Calculated properties

| Crystal | System | Method | Remark | Result |
|---|---|---|---|---|
| amorphous In-Zn-O with In:Zn = 1:2 | In atom (bonded to 5 O and 1 H; to 6 O without the defect; 2.16 Å from the defect) at an O vacancy holding one H (charge +1; as H on metal; the missing O was bonded to 2 In and 2 Zn; nearest metals Zn at 1.9 Å, In at 2.1 Å, In at 2.3 Å, Zn at 2.9 Å and Zn at 3.5 Å) | LAK on r2SCAN geometries | such values missed their lab check, which had only other elements; a learned potential made the glass | ¹¹⁵In NQCC (C_Q) 101 MHz |
| isolated neutral Co–Rh atom pair | lowest state identified, negative values mean the rhodium end is negative | scalar-relativistic r2SCAN | - | electric dipole moment at an internuclear distance of 0.7 Å 0.87 D; electric dipole moment at an internuclear distance of 0.8 Å 0.72 D; electric dipole moment at an internuclear distance of 0.9 Å 0.73 D; electric dipole moment at an internuclear distance of 1 Å 0.96 D; electric dipole moment at an internuclear distance of 1.1 Å 1.27 D; electric dipole moment at an internuclear distance of 1.2 Å 1.34 D |
| bare Cu(111) surface | ordered monolayer of the carboxylic acid C11H5F17O2 (R-COOH → RCOO* + ½ H2, R = 1H,1H,2H,2H-perfluorodecyl), surface density 3.64 molecules per nm², 2 in each cell | r2SCAN+rVV10 on rev-vdW-DF2 geometries | not checked against measurements | average reaction energy per adsorbate (uncoated surface and gas as reference, negative = favourable) -1.67 eV; work function of the bare surface 4.93 eV |
| silicon (111) surface with one Si–H bond per top-layer atom | reaction Si-H* + AlCl3 → Si-AlCl2* + HCl (ligand exchange on a hydrogen-ended surface), cell area 1.15 nm² | rev-vdW-DF2//r2SCAN+rVV10 | not checked against measurements | E_ads before reaction (negative = bound) -0.65 eV; reaction energy from separated reactants to separated products 0.83 eV; net energy change for adsorption plus surface reaction, starting from separated reactants and excluding product desorption 0.37 eV; volatile by-product desorption energy 0.46 eV |